First-principles data

formula & space group & case & functional & remark & ionization energy [eV] \\
\hline
K2NiF4-type Sr2TiO4 & - & (100) facet, 9.7 Å thick film & PBEsol & - & 4.06 \\
Ge2Bi2Se5 & P-3m1 & free-standing 2D crystal, 2L & HSE06 & - & 5.65 \\
NbOBr2 & - & Sb substituting for Nb in a sheet, 1 in 8 & HISS+SOC & - & 6.44 \\
KIrS2 & - & (11-20) film, about 11 Å thick (on the ordered crystal's own axes), with Ag for the outermost K & r2SCAN & - & 5.18 \\
NbVO5 & P21/m & (010) surface, 5.5 Å film & PBEsol & - & 7.13 \\
CsRbPtC2 & P3m1 & (11-20) facet, 11.0 Å thick film & r2SCAN & - & 1.88 \\
Sn3S2Se4 & C2/m & free-standing 2D crystal, 1 ML & r2SCAN+D3(BJ) & - & 6.40 \\
ordered CdS0.5Se0.5 & I41/amd & (110) facet, 7.8 Å thick film & optB86b-vdW & - & 5.27 \\
CaBiO2I & I4mm & (100) surface, 8.0 Å film & LDA & - & 5.62 \\
Ni4ZnO5 & Immm & (001) facet, 21.9 Å thick film & HSEsol & not the ground state; doubtful: this k-mesh is coarse for a metal & 5.20 \\
RbMgMnCl6 & C2 & (100) surface, 6.5 Å film & PBEsol & - & 6.95 \\
PbCl2 & - & (001) film, about 9 Å thick, with F for the outermost Cl & PBEsol & - & 6.42 \\